compound; case; method; remark; isotropic HFCC of ²⁹Si [MHz]; A_dip(²⁹Si) (A∥ = A_iso + 2A_dip) [MHz]
diamond cubic Si; substitutional cobalt impurity, charge -2, spin 3/2, about Td symmetry, nucleus: Si with 1 Co at 2.31 Å and 3 Si at 2.34 to 2.35 Å, 2.31 Å from the atom with the most spin, mean of 4 alike; r²SCAN on HSE06 geometries; "sensitive to the k-mesh; rough, as it's sensitive to the k-mesh; the isotropic part lacks core polarization"; -8.64; -2.83